gas-phase dissociative ionization e⁻ + AlH2(NMe2) → AlH(NMe2)⁺ + H + 2 e⁻ | PBE0-D3(BJ)//ωB97X-D3(BJ) (remark: not checked against measurements) | thermochemical threshold energy at 0 K 10.20 eV
SnH2Cl⁻ formation by electron attachment to gas-phase SnH3Cl with loss of a neutral hydrogen atom | CCSD(T)//ωB97X-D3(BJ) (remark: not checked against measurements) | thermochemical threshold energy at 0 K 0.59 eV
reaction ScCl3(CO)(g) + e⁻ → ScCl3(g) + CO⁺(g) + 2e⁻ | B2GP-PLYP-D3(BJ)//ωB97X-D3(BJ) (remark: not checked against measurements) | thermochemical threshold energy at 0 K 14.76 eV
gas-phase EI fragmentation pathway SiF(NCO) + e⁻ → [SiF]⁺ + NCO + 2e⁻ | ωB97M-V//ωB97X-D3(BJ) (remark: not checked against measurements) | thermochemical threshold energy at 0 K 12.13 eV